Calculated properties

| formula | symmetry | case | method | remark | result |
|---|---|---|---|---|---|
| SrGa3Al4 | #123 | Sn at the Al position, 1/16 substitution | MACE-MPA-0 (machine-learned potential) | - | substitution energy E_sub 0.46 eV |
| Mo2CoNi | I4/mmm | neutral Co-on-Mo antisite, 32-atom cell | PBEsol | - | DOS near EF (about ±0.4 eV) 0.973 states/eV per atom; spin polarization near the Fermi level 2.47 %; total spin magnetic moment of the cell 6.061 μ_B; maximum site-projected spin moment 0.952 μ_B |
| Rb2PdF3Br (110) | #38 | 3.6 Å thick film | vdW-DF-C09 | doubtful: the cells may differ in a second way, such as a distortion that only some of them made, so their differences needn't come from the stated change | electron affinity χ 3.02 eV |
| Cs3H2F | Immm | - | PET-MAD-S 1.6+D3(BJ) (machine-learned potential) | - | formation enthalpy -1.15 eV per atom |
| Mn2Ga2Si | - | thin (0001)-oriented layer, ~10 Å thick, indexed on the ordered crystal's axes | LDA | - | DOS near EF (about ±0.2 eV) 0.548 states/eV per atom; spin polarization near the Fermi level -6.97 %; maximum site-projected spin moment 3.062 μ_B |
| AuCuGa2O4 (11-20) | #187 | 4.5 Å thick film | HISS+SOC | - | VBM depth below vacuum 5.36 eV |
| LaScAgGa | #216 | - | HSE06 | - | DOS near EF (about ±0.2 eV) 0.595 states/eV per atom; Fermi velocity averaged over the Fermi surface 3.473 10⁵ m/s |
| A15 Nb3Al | Pm-3n | - | r2SCAN | - | DOS near EF (about ±0.4 eV) 1.221 states/eV per atom |
| rock-salt manganous sulfide | - | - | MS-PBEl | - | net magnetization 2.49 μB/atom |
| RbK2I3 (10-10) | #164 | 13.1 Å thick film | HSE06 | - | calculated Eg^dir 3.518 eV |
| Mg6Si2N | #225 | - | HSE06 | - | DOS near EF (about ±0.4 eV) 0.311 states/eV per atom |
| Sr2AgCu3P4 | #21 | Mn at the Cu position (5-fold site), 1/9 substitution | HSE06 | - | substitution energy E_sub 1.12 eV |
| GaAl3B2As6 | #156 | Te at the As position (site 6 of 6), 1/18 substitution | PET-OMAD-S+D3(BJ) (machine-learned potential) | - | substitution energy E_sub 0.85 eV |
| V3Al | P4/mmm | (110) surface, 10.8 Å film | HSE06 | - | DOS near EF (about ±0.2 eV) 0.561 states/eV per atom |
| Si3GeS4 | #8 | - | LDA | doubtful: it includes the strain energy of another functional's geometry | ΔE_mix vs. Cmc21 SiS and Cmc21 GeS 1.359 meV atom⁻¹ |
| Ba3Cu3Si2 | #166 | neutral Ba vacancy (14-fold site), 32-site supercell, all Δμ = 0 relative to the elemental phases | PET-MAD-S 1.6 (machine-learned potential) | - | E_f 0.89 eV |
| BaZnTiSe4 (100) | #125 | 12.2 Å thick film | HISS | - | VBM depth below vacuum 6.67 eV |
| HfTi5N5 | #12 | - | PBEsol+DMFT | - | largest long-lived d-shell local moment in the paramagnetic state 0.139 μ_B; largest equal-time local magnetic moment of any d shell 1.512 μ_B |
| Mg2RuSn (11-20) | #194 | 9.1 Å thick film | r2SCAN+SOC | doubtful: it includes the strain energy of another functional's geometry | γ_surf 1.11 J m⁻² |
| molybdenum(IV) telluride | - | Al at the Mo position in a sheet, doped with 25% aluminum | r2SCAN | - | distance between the outermost atomic planes 3.601 Å; ⟨dNN⟩ (dopant site, 6-fold coordination) 2.803 Å; relative change in area per atom 5.657 % |
| YbSi3 | #139 | neutral B at an interstitial site, 64-atom cell, Yb-rich growth conditions | r2SCAN | doubtful | E_f 1.55 eV |
| MnTiVSe4 | #1 | - | r2SCAN | - | calculated maximum bandgap in the neighbourhood of the Fermi energy 0.202 eV; calculated energy gap between occupied and unoccupied states 0.202 eV |
| Sr2Rh4Ga3Sn | #115 | neutral Sn-on-Rh antisite (site 1 of 3), 30-atom supercell | HSE06 | - | DOS near EF (about ±0.4 eV) 0.389 states/eV per atom |
| CaAu2Al | P63/mmc | La substituting for Ca, 1 in 8 | r2SCAN | - | DOS near EF (about ±0.4 eV) 0.400 states/eV per atom |